{"formula": "surface-hydroxylated m-HfO2(-111) (2.3 OH_t and 2.3 OH_br per nm²)", "case": "Hf atom (in C6H15HfN2; bonded to 2 N and C, and to 2 O of the surface) of the adsorbed product of the step O-Hf(NEtMe)3* → O-Hf(NEtMe)(NMeCHMe)* + HNEtMe (earlier: Hf(NEtMe)4 binds at O-H and loses NEtMe as HNEtMe), surface coverage 0.76 nm⁻²", "xc": "r2SCAN on r2SCAN+rVV10 geometries", "remark": "the product may have lower forms", "ground-state q_Bader(Hf) [e]": 2.27, "QTAIM charge of Hf in the presence of the core hole, including the hole's charge [e]": 2.28, "Bader electrons gained by the adsorbate upon core-hole creation (overestimates the charge transfer)": 0.42}
{"formula": "the aqueous cleavage of the Ge-H bond of Ge(GeH3)2(SiH3)-H (a cluster model of SiGe) by OH⁻", "case": "3 further explicit waters, etchant at 1 mol/L, direct path with no adduct", "xc": "B3LYP-D4/C-PCM", "remark": "this method missed its lab check; ωB97M-V's barriers for Ge and SiGe are far above those from measured etch rates", "free energy difference at 25 °C between the two points that fix the ωB97M-V barrier (upper minus lower) [kJ/mol]": 126.3}
{"formula": "aqueous conversion of [Ru(C2H3O2)2(H2O)4]⁺ (octahedral, doublet, ligand bound by 2 carboxyl O) to [Ru(C2H3O2)(C2H4O2)(OH)(H2O)3]⁺ (octahedral, doublet, ligand bound by 2 carboxyl O, protonated at carboxyl O)", "case": "balanced by liquid water; ligand, in any protonation state: acetate", "xc": "r2SCAN-D4/SMD//B3LYP-D4 with no outer waters", "remark": "not checked against measurements", "standard Gibbs free energy change at 25 °C [kJ/mol]": -2.0}
{"formula": "electron-induced dipolar dissociation of gaseous IrCl3 into Cl⁻ and IrCl2⁺", "xc": "PBE0-D3(BJ)//ωB97X-D3(BJ)", "remark": "not checked against measurements", "reaction threshold energy from thermochemistry at 0 K [eV]": 8.82}